DFT results

1. RuPdZnSn intermetallic (Pmmm): r²SCAN electrons per atom (filled shells, Ru 4d) 7.8, band centre from the Fermi level (filled shells, Ru 4d) -2.38 eV, electrons per atom (filled shells, Pd 4d) 9.4, band centre from the Fermi level (filled shells, Pd 4d) -3.85 eV, electrons per atom (filled shells, Zn 3d) 10, band centre from the Fermi level (filled shells, Zn 3d) -7.60 eV
2. Li5Ca9(BO3)7F2 (P1): r²SCAN electrons per atom (filled shells, B 2p) 1.1, band centre from the valence band top (filled shells, B 2p) -4.26 eV, electrons per atom (filled shells, O 2p) 5.1, band centre from the valence band top (filled shells, O 2p) -2.60 eV, electrons per atom (filled shells, F 2p) 5.8, band centre from the valence band top (filled shells, F 2p) -4.07 eV
3. Pt6AuGa intermetallic (P4/mmm): r²SCAN electrons per atom (filled shells, Ga 4p) 2.2, band centre from the Fermi level (filled shells, Ga 4p) -5.06 eV
4. NiIr3Si2 (Pmc21): r²SCAN electrons per atom (filled shells, Ni 3d) 8.9, band centre from the Fermi level (filled shells, Ni 3d) -1.99 eV, electrons per atom (filled shells, Ir 5d) 8.1, band centre from the Fermi level (filled shells, Ir 5d) -3.72 eV, electrons per atom (filled shells, Si 3p) 2.8, band centre from the Fermi level (filled shells, Si 3p) -5.45 eV
5. LaAuGe (P-6m2): r²SCAN electrons per atom (filled shells, Ge 4s) 1.4, band centre from the Fermi level (filled shells, Ge 4s) -8.50 eV, electrons per atom (filled shells, Ge 4p) 3.2, band centre from the Fermi level (filled shells, Ge 4p) -2.37 eV
6. SrPt intermetallic (Pnma): r²SCAN electrons per atom (filled shells, Pt 5d) 9.5, band centre from the Fermi level (filled shells, Pt 5d) -2.16 eV
7. Ba7BrClF12 (P-6): r²SCAN electrons per atom (filled shells, Ba 5p) 5.9, band centre from the valence band top (filled shells, Ba 5p) -9.52 eV, electrons per atom (filled shells, Br 4p) 5.8, band centre from the valence band top (filled shells, Br 4p) -0.31 eV, electrons per atom (filled shells, Cl 3p) 5.8, band centre from the valence band top (filled shells, Cl 3p) -0.95 eV
8. HfZrMn4 intermetallic (P6_3mc): r²SCAN electrons per atom (filled shells, Hf 5d) 3.2, band centre from the Fermi level (filled shells, Hf 5d) -1.74 eV, electrons per atom (filled shells, Zr 4d) 3.3, band centre from the Fermi level (filled shells, Zr 4d) -1.72 eV, electrons per atom (filled shells, Mn 3d) 5.6, band centre from the Fermi level (filled shells, Mn 3d) -2.75 eV
9. Li2C2N8·2H2O (P-1): r2SCAN+rVV10 electrons per atom (filled shells, H 1s) 0.4, band centre from the valence band top (filled shells, H 1s) -6.54 eV
10. Mg3ZnGa4 intermetallic (C2/m): r²SCAN electrons per atom (filled shells, Zn 3d) 10, band centre from the Fermi level (filled shells, Zn 3d) -7.90 eV, electrons per atom (filled shells, Ga 4s) 1.4, band centre from the Fermi level (filled shells, Ga 4s) -6.22 eV, electrons per atom (filled shells, Ga 4p) 2.7, band centre from the Fermi level (filled shells, Ga 4p) -3.22 eV
11. Fr3VOF5 (I4mm): r2SCAN+U electrons per atom (filled shells, V 3d) 2.9, band centre from the valence band top (filled shells, V 3d) -3.27 eV, electrons per atom (filled shells, O 2p) 4.8, band centre from the valence band top (filled shells, O 2p) -2.94 eV, electrons per atom (filled shells, F 2p) 5.7, band centre from the valence band top (filled shells, F 2p) -3.98 eV
12. CuAgIn2 intermetallic (Amm2): r²SCAN electrons per atom (filled shells, Cu 3d) 9.8, band centre from the Fermi level (filled shells, Cu 3d) -3.01 eV, electrons per atom (filled shells, Ag 4d) 9.7, band centre from the Fermi level (filled shells, Ag 4d) -5.56 eV, electrons per atom (filled shells, In 5s) 1.3, band centre from the Fermi level (filled shells, In 5s) -5.19 eV
13. nickel gold telluride (Ni2AuTe3) (P-3m1): r²SCAN electrons per atom (filled shells, Te 5p) 4.2, band centre from the Fermi level (filled shells, Te 5p) -3.39 eV
14. Hg3ZrS2F6 (P-3m1): r²SCAN electrons per atom (filled shells, Hg 5d) 9.9, band centre from the valence band top (filled shells, Hg 5d) -4.59 eV, electrons per atom (filled shells, Zr 4d) 1.5, band centre from the valence band top (filled shells, Zr 4d) -3.29 eV, electrons per atom (filled shells, S 3p) 4.7, band centre from the valence band top (filled shells, S 3p) -1.37 eV
15. thallium yttrium beryllium fluoride (TlYBeF6) (P2_1/m): r²SCAN electrons per atom (filled shells, F 2p) 5.6, band centre from the valence band top (filled shells, F 2p) -2.70 eV
16. Ba2Pt2In3Sn (Cm): r²SCAN electrons per atom (filled shells, Ba 5p) 6.0, band centre from the Fermi level (filled shells, Ba 5p) -13.90 eV, electrons per atom (filled shells, Pt 5d) 9.1, band centre from the Fermi level (filled shells, Pt 5d) -3.20 eV, electrons per atom (filled shells, In 5s) 1.3, band centre from the Fermi level (filled shells, In 5s) -5.40 eV